Computed values

W grain-boundary diffusion in the (10$\bar{1}$2)[1$\bar{2}$10] symmetric tilt GB of HCP Ru; r2SCAN meta-GGA (remark: this method missed its lab check); migration energy of the substitutional tungsten–ruthenium vacancy complex along [1$\bar{2}$10]: 2.28 eV; migration energy of the substitutional tungsten–ruthenium vacancy complex along [10$\bar{1}$$\bar{1}$]: 2.59 eV